Computed values

Sc<sub>2</sub>H<sub>3</sub>P<sub>3</sub>O<sub>9</sub> [P6<sub>3</sub>/m], under biaxial strain of +3.6% in the (0001) plane, other dimensions fixed by SevenNet-0 (machine-learned potential) => lowest zone-center optical phonon frequency (negative if imaginary) 75.59 cm⁻¹
MgHgZnTe<sub>3</sub> [P3m1], biaxially strained by -4.5% in the (0001) plane by MACE-MPA-0 (machine-learned potential) => lowest zone-center optical phonon frequency (negative if imaginary) 19.82 cm⁻¹
InBP<sub>2</sub> [P-4m2] by DFT (PBEsol) => lowest zone-center optical phonon frequency (negative if imaginary) 114.8 cm⁻¹
YNbO<sub>4</sub> (yttrium niobate) [Cmmm], under 1.5 GPa pressure by DFT (PBEsol) => lowest zone-center optical phonon frequency (negative if imaginary) -171.2 cm⁻¹
Ca<sub>3</sub>Zr<sub>2</sub>O<sub>7</sub> [I4/mmm] by rigid-ion Morse (force field) => lowest zone-center optical phonon frequency (negative if imaginary) -97.89 cm⁻¹
Li<sub>2</sub>SnF<sub>6</sub> (lithium hexafluorostannate) [P-31m], uniaxially strained by +1% along [11-20] by DFT (PBE) => lowest zone-center optical phonon frequency (negative if imaginary) 165.1 cm⁻¹, mean electronic dielectric constant ε<sub>∞</sub> 2.244, mean long-wavelength refractive index 1.498
KAl<sub>4</sub>O<sub>6</sub>I [P6/mmm] by DFT (r2SCAN) => lowest zone-center optical phonon frequency (negative if imaginary) -81.54 cm⁻¹
TaNbC<sub>2</sub> [Pmma] by DFT (PBEsol) => lowest zone-center optical phonon frequency (negative if imaginary) 117.5 cm⁻¹